polar orthorhombic (Pca21) Hf0.5Zr0.5O2 with La on 6.25% of the cation sites, Ga on 6.25% of the cation sites and compensating vacancies on 3.12% of the O sites, stress-free, one quasi-random Hf14Zr14La2Ga2O62 cell, single domain, axis 1 the long one and 3 along the polarization as counted from fluorite; hybrid DFT (HSE06) (remark: not checked against measurements); e33: -1.16 C/m²; e31: -1.48 C/m²; e32: -1.45 C/m²; e15: -0.25 C/m²; e24: 0.37 C/m²
HfO2 in the polar orthorhombic Pca2_1 structure with La replacing 6.25% and Sc replacing 6.25% of the cations, charge-balanced by vacancies on 3.12% of the O sites, at zero stress, single quasirandom Hf28La2Sc2O62 supercell without domain walls, tensor axes: 1 long axis, 3 along P (P = 0 in fluorite); hybrid DFT (HSE06) (remark: not checked against measurements); e33: -1.43 C/m²; e31: -1.65 C/m²; e32: -1.56 C/m²; e15: -0.30 C/m²; e24: 0.41 C/m²
vacancy-compensated Sr-doped Pca2₁ ZrO2, Sr on 3.12% of cation sites and vacancies on 1.56% of O sites, at zero stress, single quasirandom Zr31SrO63 supercell without domain walls, tensor axes: 1 long axis, 3 along P (P = 0 in fluorite); r²SCAN+rVV10 (remark: not checked against measurements); e33: -1.60 C/m²; e31: -1.49 C/m²; e32: -1.98 C/m²; e15: -0.25 C/m²; e24: 0.65 C/m²
vacancy-compensated Er-doped Pca2₁ HfO2, Er on 6.25% of cation sites and vacancies on 1.56% of O sites, ε_biax = 0%, (111) film, one Hf30Er2O63 SQS, monodomain, axes: 1 long, 3 along P (P = 0 in fluorite); DFT (r2SCAN) (remark: not checked against measurements); e33: -1.14 C/m²; e31: -1.57 C/m²; e32: -1.35 C/m²; e15: -0.24 C/m²; e24: 0.60 C/m²
vacancy-compensated Be-doped Pca2₁ ZrO2, Be on 9.38% of cation sites and vacancies on 4.69% of O sites, at zero stress, single quasirandom Zr29Be3O61 supercell without domain walls, tensor axes: 1 long axis, 3 along P (P = 0 in fluorite); hybrid DFT (HSE06) (remark: not checked against measurements; a more distorted form of the stress-free polar phase is lower); e33: 0.00 C/m²; e31: -0.44 C/m²; e32: -0.46 C/m²; e15: 0.01 C/m²; e24: 0.55 C/m²
zinc- and hafnium-codoped wurtzite GaN, with 12.5% and 12.5% of cation sites occupied, respectively, zero stress, one Ga36Zn6Hf6N48 special quasirandom structure (SQS), single-domain; DFT (LDA) (remark: not checked against measurements); e33: 1.56 C/m²; e31: -0.60 C/m²; e15: -0.29 C/m²; piezoelectric stress constant e31,f of a clamped thin film: -1.24 C/m²
wurtzite polymorph of Al0.67Sc0.33N with 2.08 vacancies per 100 cation sites charge-balanced by 2.08 vacancies per 100 N sites, zero stress, one Al31Sc16N47 special quasirandom structure (SQS), single-domain; hybrid DFT (HSE06); e33: 2.63 C/m²; e31: -0.64 C/m²; e15: -0.20 C/m²; piezoelectric stress constant e31,f of a clamped thin film: -2.46 C/m²
orthorhombic Pca2₁ HfO2 with Si on 12.5% of cation sites, the dopants ordered in consecutive neighbouring cation planes perpendicular to the polar phase's a axis, no applied stress, Hf28Si4O64 model cell, single-domain crystal, axis convention: 1 the longest axis, 3 parallel to P on the fluorite-referenced branch; r²SCAN+rVV10 (remark: not checked against measurements); e33: -1.22 C/m²; e31: -1.38 C/m²; e32: -1.26 C/m²; e15: -0.22 C/m²; e24: 0.76 C/m²
vacancy-compensated Mg-doped Pca2₁ HfO2, Mg on 3.12% of cation sites and vacancies on 1.56% of O sites, ε_biax = -2%, (001) film, one Hf31MgO63 SQS, monodomain, axes: 1 long, 3 along P (P = 0 in fluorite); DFT (LDA) (remark: not checked against measurements); e33: -0.76 C/m²; e31: -0.52 C/m²; e32: -1.39 C/m²; e15: 0.03 C/m²; e24: 0.84 C/m²
wurtzite Al0.75Sc0.25N with Y on 2.08% of the cation sites, stress-free, one quasi-random Al35Sc12YN48 cell, single domain; DFT-PBEsol (remark: not checked against measurements); e33: 2.36 C/m²; e31: -0.74 C/m²; e15: -0.30 C/m²; piezoelectric stress constant e31,f of a clamped thin film: -2.10 C/m²
vacancy-compensated Ba-doped Pca2₁ HfO2, Ba on 3.12% of cation sites and vacancies on 1.56% of O sites, ε_biax = 0%, (111) film, one Hf31BaO63 SQS, monodomain, axes: 1 long, 3 along P (P = 0 in fluorite); r²SCAN+rVV10 (remark: not checked against measurements); e33: -1.44 C/m²; e31: -1.58 C/m²; e32: -1.61 C/m²; e15: -0.25 C/m²; e24: 0.55 C/m²
wurtzite AlN, (0001) film at -2% biaxial strain, single domain; DFT-PBEsol (remark: not checked against measurements); e33: 1.24 C/m²; e31: -0.75 C/m²; e15: -0.48 C/m²; piezoelectric stress constant e31,f of a clamped thin film: -1.08 C/m²
vacancy-compensated Be-doped Pca2₁ Hf0.5Zr0.5O2, Be on 3.12% of cation sites and vacancies on 1.56% of O sites, at zero stress, single quasirandom Zr16Hf15BeO63 supercell without domain walls, tensor axes: 1 long axis, 3 along P (P = 0 in fluorite); DFT (LDA) (remark: not checked against measurements); e33: -1.52 C/m²; e31: -1.03 C/m²; e32: -1.49 C/m²; e15: -0.13 C/m²; e24: 0.74 C/m²
vacancy-compensated Al-doped Pca2₁ Hf0.5Zr0.5O2, Al on 6.25% of cation sites and vacancies on 1.56% of O sites, ε_biax = -3%, (001) film, one Hf15Zr15Al2O63 SQS, monodomain, axes: 1 long, 3 along P (P = 0 in fluorite); DFT (LDA) (remark: not checked against measurements); e33: -0.25 C/m²; e31: 0.11 C/m²; e32: -1.52 C/m²; e15: 0.17 C/m²; e24: 1.13 C/m²
wurtzite Al0.67Sc0.33N containing 16.7 at.% boron relative to total cations, (0001) film, -1% biaxial strain, one Al24Sc16B8N48 SQS, single-domain; DFT-PBEsol (remark: not checked against measurements); e33: 2.31 C/m²; e31: -0.69 C/m²; e15: -0.25 C/m²; piezoelectric stress constant e31,f of a clamped thin film: -2.09 C/m²
strontium- and tin-codoped wurtzite AlN, with 8.33% and 8.33% of cation sites occupied, respectively, zero stress, one Al40Sr4Sn4N48 special quasirandom structure (SQS), single-domain; hybrid DFT (HSE06) (remark: not checked against measurements); e33: 1.31 C/m²; e31: -0.54 C/m²; e15: -0.40 C/m²; piezoelectric stress constant e31,f of a clamped thin film: -0.99 C/m²
magnesium- and vanadium-codoped wurtzite AlN, with 25% and 12.5% of cation sites occupied, respectively, zero stress, one Al30Mg12V6N48 special quasirandom structure (SQS), single-domain; DFT (r2SCAN) (remark: not checked against measurements; the gap is narrow, which makes responses unsure); e33: 1.64 C/m²; e31: -0.51 C/m²; e15: -0.19 C/m²; piezoelectric stress constant e31,f of a clamped thin film: -1.22 C/m²
polar orthorhombic (Pca21) HfO2 with Ti on 6.25% of the cation sites, (001) film at +2% biaxial strain, one quasi-random Hf30Ti2O64 cell, single domain, axis 1 the long one and 3 along the polarization as counted from fluorite; DFT (r2SCAN) (remark: not checked against measurements); e33: -2.28 C/m²; e31: -4.40 C/m²; e32: -2.27 C/m²; e15: -0.91 C/m²; e24: 0.37 C/m²
magnesium- and niobium-codoped wurtzite GaN, with 25% and 12.5% of cation sites occupied, respectively, zero stress, one Ga30Mg12Nb6N48 special quasirandom structure (SQS), single-domain; DFT (r2SCAN) (remark: not checked against measurements); e33: 1.18 C/m²; e31: -0.38 C/m²; e15: -0.22 C/m²; piezoelectric stress constant e31,f of a clamped thin film: -0.83 C/m²
Pca2₁ HfO2 with an uncompensated oxygen-vacancy concentration of 3.12% of the O sublattice, monodomain (001) film under -2% biaxial epitaxial strain, Hf32O62 cell, long axis along 1, polarization (relative to fluorite) along 3; DFT (r2SCAN) (remark: not checked against measurements); e33: -0.93 C/m²; e31: -0.97 C/m²; e32: -1.43 C/m²; e15: -0.05 C/m²; e24: 0.79 C/m²
Sn-doped polar orthorhombic (Pca2_1) HfO2 with Sn on 3.12% of the cation sites and uncompensated vacancies on 3.12% of the O sites, at zero stress, single quasirandom Hf31SnO62 supercell without domain walls, tensor axes: 1 long axis, 3 along P (P = 0 in fluorite); DFT (r2SCAN) (remark: not checked against measurements); e33: -1.19 C/m²; e31: -1.91 C/m²; e32: -1.60 C/m²; e15: -0.32 C/m²; e24: 0.56 C/m²
wurtzite Ga0.75Sc0.25N with Al on 50% of the cation sites, stress-free, one quasi-random Al24Sc12Ga12N48 cell, single domain; DFT (r2SCAN) (remark: not checked against measurements); e33: 1.92 C/m²; e31: -0.62 C/m²; e15: -0.26 C/m²; piezoelectric stress constant e31,f of a clamped thin film: -1.52 C/m²
ZrO2 in the polar orthorhombic Pca2_1 structure with Al replacing 12.5% and Ge replacing 6.25% of the cations, charge-balanced by vacancies on 3.12% of the O sites, at zero stress, single quasirandom Zr26Al4Ge2O62 supercell without domain walls, tensor axes: 1 long axis, 3 along P (P = 0 in fluorite); r²SCAN+rVV10 (remark: not checked against measurements; the polar phase is strongly distorted); e33: -1.53 C/m²; e31: -1.45 C/m²; e32: -1.40 C/m²; e15: 0.19 C/m²; e24: 0.77 C/m²
wurtzite GaN containing 25 at.% scandium relative to total cations, (0001) film, -2% biaxial strain, one Ga36Sc12N48 SQS, single-domain; DFT (LDA) (remark: not checked against measurements); e33: 1.01 C/m²; e31: -0.65 C/m²; e15: -0.41 C/m²; piezoelectric stress constant e31,f of a clamped thin film: -1.08 C/m²
vacancy-compensated Dy-doped Pca2₁ ZrO2, Dy on 6.25% of cation sites and vacancies on 1.56% of O sites, at zero stress, single quasirandom Zr30Dy2O63 supercell without domain walls, tensor axes: 1 long axis, 3 along P (P = 0 in fluorite); DFT-PBEsol (remark: not checked against measurements); e33: -1.42 C/m²; e31: -1.17 C/m²; e32: -1.67 C/m²; e15: -0.18 C/m²; e24: 0.75 C/m²
wurtzite Al0.67Sc0.33N with Hf on 4.17% of the cation sites and C on 4.17% of the anion sites, stress-free, one quasi-random Al30Sc16Hf2C2N46 cell, single domain; DFT-PBEsol (remark: not checked against measurements); e33: 3.10 C/m²; e31: -0.80 C/m²; e15: -0.20 C/m²; piezoelectric stress constant e31,f of a clamped thin film: -3.24 C/m²
polar orthorhombic (space group No. 29) ZrO2 with La on 6.25% of cation sites, compensating V_O on 1.56% and uncompensated V_O on 3.12% of O sites, at zero stress, single quasirandom Zr30La2O61 supercell without domain walls, tensor axes: 1 long axis, 3 along P (P = 0 in fluorite); DFT (r2SCAN) (remark: not checked against measurements; the gap is narrow, which makes responses unsure); e33: -1.64 C/m²; e31: -1.63 C/m²; e32: -1.82 C/m²; e15: -0.26 C/m²; e24: 0.60 C/m²
w-Al0.67Sc0.33N with 4.17% P on the anion sublattice, zero stress, one Al32Sc16P2N46 special quasirandom structure (SQS), single-domain; DFT (r2SCAN) (remark: not checked against measurements); e33: 2.05 C/m²; e31: -0.60 C/m²; e15: -0.23 C/m²; piezoelectric stress constant e31,f of a clamped thin film: -1.64 C/m²
polar orthorhombic (Pca21) Hf0.5Zr0.5O2 with Ti on 6.25% of the cation sites, (001) film at +1% biaxial strain, one quasi-random Hf15Zr15Ti2O64 cell, single domain, axis 1 the long one and 3 along the polarization as counted from fluorite; DFT-PBEsol (remark: not checked against measurements); e33: -2.11 C/m²; e31: -3.16 C/m²; e32: -2.23 C/m²; e15: -0.62 C/m²; e24: 0.57 C/m²
polar orthorhombic (Pca21) Hf0.5Zr0.5O2 with Ce on 6.25% of the cation sites, ε_biax = +2%, (111) film, one Hf15Zr15Ce2O64 SQS, monodomain, axes: 1 long, 3 along P (P = 0 in fluorite); DFT-PBEsol (remark: not checked against measurements); e33: -1.44 C/m²; e31: -2.31 C/m²; e32: -1.79 C/m²; e15: -0.36 C/m²; e24: 0.74 C/m²
wurtzite Ga0.75Sc0.25N containing 16.7 at.% yttrium relative to total cations, zero stress, one Ga28Sc12Y8N48 special quasirandom structure (SQS), single-domain; r²SCAN+rVV10 (remark: not checked against measurements); e33: 2.30 C/m²; e31: -0.62 C/m²; e15: -0.29 C/m²; piezoelectric stress constant e31,f of a clamped thin film: -2.10 C/m²
vacancy-compensated Y-doped Pca2₁ Hf0.5Zr0.5O2, Y on 6.25% of cation sites and vacancies on 1.56% of O sites, ε_biax = +2%, (111) film, one Hf15Zr15Y2O63 SQS, monodomain, axes: 1 long, 3 along P (P = 0 in fluorite); DFT (r2SCAN) (remark: not checked against measurements); e33: -1.33 C/m²; e31: -2.70 C/m²; e32: -1.99 C/m²; e15: -0.42 C/m²; e24: 0.68 C/m²